DFT results

1. FeCoPb [#194]: rev-vdW-DF2+SOC magnetization M 1.15 μB/atom
2. V₂O₅ [#139], on the lattice of Nb2O5: r2SCAN magnetization M 0.00 μB/atom
3. MnCo₂Ir₂ZnGa₂ [#99]: rVV10 magnetization M 0.50 μB/atom
4. Mn2Ir3Ge [P-3m1], at 6 GPa: rVV10 magnetization M 1.50 μB/atom